At the r2SCAN+U level, CrIn2CsCl6 (space group Cm) shows a density of 3.45 g/cm³ and an energy above competing phases of 41 meV/atom.

According to DFT-r2SCAN, delafossite TaCuN2 (space group R-3m) has a density of 9.15 g/cm³, an energy above competing phases of 149 meV/atom and a cohesive energy of 6.06 eV/atom.

At the DFT-r2SCAN level, MnKBr4 (space group P-1) shows a calculated least direct gap of 0.89 eV.

At the DD-r2SCANH with spin-orbit coupling level, KYTe2 (space group R-3m) shows an excess of the least direct gap over the band gap by DD-r2SCANH of 1.02 eV.

According to an optimally tuned hybrid (PBE-based), CsAuTe (space group Pmma) has a tuned share of exact exchange at short range of 35.0 % and a spread of the Wannier function that it's tuned on of 3.46 Å².

According to DFT-r2SCAN, RbKAgF6 (space group Cm) has an energy to give off F2 of 1.40 eV per molecule.

At the r2SCAN+U level, YBiMn2O6 (space group R3) shows a volume of 11.9 Å³/atom.

At the DFT-r2SCAN level, Sc4Mg3Cu2 (space group I4/mmm) (no spin) shows a density of 3.42 g/cm³, a cohesive energy of 3.32 eV/atom and a states at Fermi level of 0.52 per eV per atom.